Calculated properties

Task: estimate the r²SCAN result for a P vacancy near the interface of Al2O3 on In-terminated InP(001) (2.0 Å into the InP from interface 1, the upper cation-terminated (001) face of InP against Al2O3, at a site bonded to 4 In) (remark: one site in one model; includes a wider rearrangement of the stack; not converged with the cell's size; a charge may be bound only by the small cell; the same calculation in HSE06 missed its lab check).
Answer: 0/-1 trap level above the InP valence band edge 0.99 eV